With r²SCAN, with independent particles, we obtain for LaZnGa (P6₃/mmc) a k_film(365 nm) of 1.92 and a n_film(365 nm) of 2.21.

Calculations on MgSb₂Te₄ (R-3m) with HSE06, on the structure from r²SCAN+rVV10 yield an optical dielectric constant ε_∞ calculated with HSE06 of 19.05.

Calculations on ZnAlPS (R3m) with PBEsol, with HSE06's band energies yield an n-type weighted mobility μ_n(m_d*/m_0)^(3/2) of 160 cm²/(V s) and an electron mobility along the c axis of 210 cm²/(V s).

Calculations on MgV₄O₁₀ (Amm2) with r²SCAN+U, with HSE06's ε∞ yield a highest zone-centre vibrational frequency including the LO shift of 1121 cm^-1 and a negative-permittivity bandwidth in the 770–1250 cm⁻¹ range of 0 cm^-1.

With r²SCAN, we obtain for Ba5Bi3O (Fmmm) a formation energy per atom of -1.57 eV per atom.

Calculations on PdTl2 (I4/mcm) with the bands' velocities (r²SCAN, with PBEsol's spin-orbit correction) yield a plasma frequency (r2SCAN, with any SOC correction) of 4.65 eV.

Calculations on Na₂PdS₂ (Cmc2₁) with r²SCAN+rVV10 yield a D_calc of 3.70 g/cm3, a signed distance to the hull of all other phases (positive above) of -21 meV/atom and a cohesive energy of 3.56 eV per atom.

With Boltzmann equation in r²SCAN+rVV10, we obtain for Cu₂InAlSe₄ (I-4) a coherence fraction κ_C/(κ_P + κ_C) at room temperature from r2SCAN BTE calculations of 1.94 %, a κ_ph anisotropy ratio (max/min, 300 K, r2SCAN-BTE) of 1.02, a r2SCAN BTE phonon thermal conductivity κ_ph in the direction of poorest heat conduction at room temperature of 5.41 W/mK, an average frequency-normalised phonon broadening at room temperature from r2SCAN including dispersion interactions of 2.1 % and a BTE-calculated mean phonon thermal conductivity κ_ph at room temperature using the r²SCAN functional of 5.44 W/mK.

Calculations on CsPaO₃ (Pm-3m) with HSE06 yield a computed energy band gap of 4.78 eV.

Calculations on Cs3Cu3P2 (R-3m) with r²SCAN yield a shear modulus G of 8 GPa and an E of 22 GPa.

With Boltzmann equation in r²SCAN+rVV10, with Si's mass set to 72.6, we obtain for GaSi₂Sb (I-42d) (temperature: 300, mass of: Si, mass: 72.6) a Tr(κ_ph)/3 at room temperature from the phonon Boltzmann equation at the r2SCAN level, with one atomic species assigned a different mass of 29.28 W/mK, a phonon thermal conductivity κ_ph in the highest-κ direction at room temperature, from the Boltzmann equation with r2SCAN and a modified mass for one element of 29.89 W/mK, a lattice thermal conductivity along the least conductive direction at room temperature (BTE, r2SCAN, one element's atomic mass modified) of 28.07 W/mK, a ratio of κ_ph along the most conductive direction to that along the least conductive at room temperature with one element assigned a different mass (Boltzmann transport, r²SCAN meta-GGA) of 1.06, an orientationally averaged lattice thermal conductivity κ_l at room temperature with monoisotopic elements and mass substitution on one species (Peierls–Boltzmann equation, r2SCAN) of 29.97 W/mK and a r²SCAN BTE mode-averaged phonon linewidth normalized by frequency at room temperature with mass substitution on one element of 0.46 %.

Calculations on β′-molybdic anhydride with r²SCAN yield a D_calc of 4.46 g/cm3, a signed distance to the hull of all other phases (positive above) of -33 meV/atom and a cohesive energy of 5.61 eV per atom. When MoO3 (molybdite, Pnma) is measured, the density is 4.72 g/cm³ (calculated from X-ray cell). When MoO3 (rhombic, Pnma) is measured, the cohesive energy is 5.5367 eV per atom (0 K).